Computed values

| Compound | Symmetry | System | Method | Result |
|---|---|---|---|---|
| ZrSSe | - | nanosheet, two monolayers stacked with a 180° twist, sulfur above sulfur | PBE+D3(BJ) | ionisation energy 5.8 eV |
| CdZnSeS | R3m, #160 | - | DFT (PBEsol) | crystallographic density Dx 5.102 g/cm³; average distance from each atom to its closest neighbor 2.441 Å; cell parameter a 4.020 Å; lattice parameter c 20.15 Å; mean S–neighbor distance (4 nearest neighbors) 2.436 Å |